Simulation summary

| formula | symmetry | theory | magnetic moment [μB per atom] |
|---|---|---|---|
| Ag1 F6 Fe1 Tl2 | R-3, rhombohedral | r²SCAN+U | 0.00 |